Computed values

Compound & Symmetry & Case & Functional & Theoretical band gap [eV] \\
\hline
CoTi2S4 & C2/m & (010) surface, 5.0 Å film & PBEsol+DMFT & 0.0 \\